First-principles data

crystal & symmetry & system & method & remark & result & experiment \\
\hline
HfZrS4 & - & sheet, +3% uniaxial strain in its plane, at right angles to a shortest lattice vector & PBE0@PBE & - & calculated minimum vertical band gap 2.929 eV & - \\
ordered Mg$_{0.25}$Cd$_{0.25}$Zn$_{0.5}$S & P3m1, #156 & uniaxial strain ∥ [0001]: -1% & DFT (PBE) & - & calculated minimum vertical band gap 1.634 eV & - \\
ScBi$_2$FeO$_6$ & R3, #146 & biaxially strained by -2% in the (0001) plane & DFT (PBE) & doubtful & conduction-band effective mass 3.89 m_e & - \\
rock-salt VC & - & - & r2SCAN meta-GGA & - & DOS near E$_F$ (about ±0.2 eV) 0.542 states/eV per atom; average v$_F$ 4.873 10⁵ m/s & - \\
WNb$_3$S$_8$ & P-6m2, #187 & biaxially strained by -1% in the (0001) plane & DFT-LDA & - & calculated bandgap energy 0.00 eV & - \\
ordered W$_{0.5}$Mo$_{0.5}$S$_{0.75}$Se$_{1.25}$ & P3m1, #156 & (0001) plane strained biaxially by +1.6%, remaining dimensions unchanged & PBE+D3(BJ) & - & mean nearest-neighbor separation 2.481 Å; minimum first-shell coordination distance d$_{min}$ of W 2.428 Å; maximum first-shell bond length around tungsten 2.545 Å & - \\
zinc-blende CdTe & F-43m & -2.4% uniaxial strain along [110] & DFT (PBE) & - & conduction-band effective mass 0.06 m_e & unstrained CdTe (zincblende, F-43m): electron mass 0.1 m_e (300 K) \\
ordered W$_{0.5}$Mo$_{0.5}$O$_3$ & P4/mmm, #123 & at p = 3 GPa & DFT (PBEsol) & - & mean atomic volume 13.5 A^3/atom & - \\